Compound & Functional & Remark & Reaction threshold energy from thermochemistry at 0 K [eV] \\
\hline
Cl⁻ formation via the gas-phase ion-pair process AgCl + e → Cl⁻ + Ag⁺ + e & CCSD(T)//ωB97X-D3(BJ) & not checked against measurements & 7.16 \\